{"compound": "monoclinic HfO2", "space_group": "P21/c", "system": "C on O's site next to La on Hf's site, charge 0, spin 1/2, on the O site with 4 Hf at a mean 2.20 Å, about C1 symmetry, nucleus: O with 4 Hf at 2.20 to 2.22 Å, 2.7 Å from the atom with the most spin", "method": "HSE06 hybrid DFT", "a_iso(¹⁷O) [MHz]": -5.58, "¹⁷O anisotropic hfi parameter (A∥ − a)/2 [MHz]": -2.33, "¹⁷O quadrupole coupling constant [MHz]": 0.70, "η": 0.89, "atomic spin population (Voronoi partitioning) [electrons]": 0.013, "integrated s spin density inside the atomic PAW sphere [electrons]": 0.001}